Simulation summary

| crystal | case | theory | remark | migration barrier of the pair of substitutional W and a vacancy on Rh sites (along [-101]) [eV] | migration barrier of the pair of substitutional W and a vacancy on Rh sites (along [1-21]) [eV] |
|---|---|---|---|---|---|
| diffusion of W along the Rh(111)–TaN(0001) coincidence boundary, with Ta-terminated WC-type TaN | matched at 16:13 surface cells, rotated by 13.9°, TaN strained by 1.5% and 1.5% | r2SCAN | this method missed its lab check; an idealized interface; metastable, as the host can rebuild around the defect | 2.35 | 2.35 |